First-principles data

formula  system  functional  remark  reactant adsorption energy (negative if bound) [eV]  E(product) − E(separated reactants) [eV]  E(product) − E(separated reactants) at the best site found [eV]
hydroxylated α-cristobalite SiO₂(101) (4.9 OH/nm², single silanols)  etch step (*O)2SiCl2 + HF(g) → (*O)SiCl2F + *OH (HF breaking the Si-O back bond; once the site has reacted with 1 HCl), 1.63 nm² supercell  r²SCAN+rVV10  not checked against measurements  -0.64  -0.05  -0.55